Computed values

Task: estimate the r2SCAN result for tetragonal Sc₂Mg₂Tc (I4/mmm).
Answer: Sc 3d projected DOS at the Fermi level (states/eV per Sc atom) 0.58 and Tc 4d projected DOS at the Fermi level (states/eV per Tc atom) 0.98

Task: estimate the r2SCAN result for cubic Ca₁₂PtZn₆ (Im3̄).
Answer: EFG asymmetry (Zn) 0.85, Zn NQCC (absolute value) 10.0 MHz and highest zero-field quadrupole resonance frequency of the Zn nuclei 2.72 MHz

Task: estimate the r2SCAN result for cubic RhPd₇ (Fm3̄m).
Answer: mean atomic volume 15 Å^3/atom

Task: estimate the r2SCAN+rVV10 result for rhombohedral K₄NpPu₃S₈ (R3̄m).
Answer: valence-band hole effective mass within the ab plane 1.2 m_0 and hole effective mass along [001] 49 m_0

Task: estimate the r2SCAN result for orthorhombic LaPdCu₂Ga₂ (Cmmm).
Answer: copper 3d occupation number per atom 9.7, band center ε_3d − E_F of occupied Cu states -3.32 eV, gallium 4s occupation number per atom 1.2, band center ε_4s − E_F of occupied Ga states -6.94 eV, gallium 4p occupation number per atom 2.3 and band center ε_4p − E_F of occupied Ga states -3.21 eV

Task: estimate the r2SCAN result for rhombohedral BaPdCuAl (R3m).
Answer: ε_2 at 3 eV excluding the intraband (Drude) term 5.0 and ε_2 at 5 eV excluding the intraband (Drude) term 3.7

Q: What does r2SCAN+rVV10 give for triclinic ZnGaAlTe₂Se₂ (P1)?
A: The average Zn Bader charge is 0.70 e, the average Ga Bader charge is 0.89 e, the average Al Bader charge is 2.11 e, the average Te Bader charge is -0.81 e and the average Se Bader charge is -1.04 e.

Q: What does r2SCAN give for monoclinic Ba₂SnF₈ (C2/m)?
A: The E(VB) − E(VB−1) is 0.16 eV.

Q: What does r2SCAN+rVV10 give for tetragonal KTlCeBr₆ (P4₂nm)?
A: The cerium 4f occupation number per atom is 1.0, the occupied Ce 4f band center relative to the valence band maximum is -1.01 eV, the bromine 4p occupation number per atom is 5.3 and the occupied Br 4p band center relative to the valence band maximum is -1.41 eV.

Task: estimate the r2SCAN+rVV10 result for monoclinic CaZn₂Br₆·6H₂O (C2/m).
Answer: E(VB) − E(VB−1) 0.02 eV

Q: What does r2SCAN+rVV10 shifted to the HSE06 gap give for monoclinic C₁₆H₁₄Cu₂I₂N₄S₂ (P2₁/c)?
A: The refractive index in the long-wavelength limit is 1.99, the optical permittivity ε_opt is 3.94, the refractive index at 589 nm is 2.08, the Δn (long-wavelength limit) is 0.204, the double refraction for 589 nm light is 0.199 and the direct absorption edge (α = 1 μm⁻¹) is 2.58 eV.

Q: What does r2SCAN give for tetragonal FePt₄ (I4/m)?
A: The C_abs/V of a small sphere in water (400–700 nm) is 10 μm²/μm³ and the C_abs/V of a small sphere in water (700–1350 nm) is 2.6 μm²/μm³.

Q: What does r2SCAN give for Li2OsO5 (Cc)?
A: The E_hull is 25 meV per atom, the cohesion energy is 4.66 eV per atom, the ρ is 5.02 g/cm^3 and the E_form (SOC) is -1.471 eV per atom.

Task: estimate the r2SCAN result for orthorhombic La₃Pd₅Ge (Imma).
Answer: closest Pd–Ge contact distance 2.52 Å and closest La–Pd contact distance 3.00 Å

Task: estimate the r2SCAN result for SrNiPdP2 (I-4m2).
Answer: density of states at the Fermi level 0.42 per eV per atom

Task: estimate the r2SCAN result for monoclinic BaMgZn (C2/m).
Answer: mean atoms-in-molecules (AIM) basin volume for Ba 34.6 Å3, mean atoms-in-molecules (AIM) basin volume for Mg 26.4 Å3 and mean atoms-in-molecules (AIM) basin volume for Zn 35.3 Å3